First-principles data

HSE03 predicts that MgCd2Se3 (P21) has a calculated band-gap energy of 2.00 eV.